Computed values

Task: estimate the r2SCAN+rVV10 result for AlCuGa₂O₅ in P3m1, no. 156.
Answer: lattice parameter a 2.942 Å, unit-cell parameter c 12.39 Å, D_calc 5.541 g/cm³ and average nearest-neighbor distance 1.938 Å

Task: estimate the HSE06 result for CuGaTeS in Cc (+2% biaxial strain in the (001) plane).
Answer: lattice parameter a 8.236 Å, cell length b 8.239 Å, unit-cell parameter c 6.792 Å, D_calc 5.221 g/cm³, average nearest-neighbor distance 2.405 Å and shortest Cu nearest-neighbour distance 2.343 Å

Q: What does r2SCAN give for CrSi (chromium monosilicide) in P2₁/c, no. 14 (-2% uniaxial strain parallel to [100])?
A: The lattice parameter a is 4.381 Å, the cell length b is 4.461 Å, the unit-cell parameter c is 5.323 Å, the D_calc is 5.731 g/cm³, the average nearest-neighbor distance is 2.352 Å and the shortest Si nearest-neighbour distance is 2.352 Å.
When unstrained CrSi (cubic, P213) is measured, the density is 5.43 g/cm³ (theoretical density).

Task: estimate the PBEsol result for V2Cu3Ni3 in Pmmm (+3.6% uniaxial strain along [010]).
Answer: lattice parameter a 3.374 Å, cell length b 3.730 Å, unit-cell parameter c 7.396 Å, D_calc 8.361 g/cm³, average nearest-neighbor distance 2.486 Å and shortest Cu nearest-neighbour distance 2.494 Å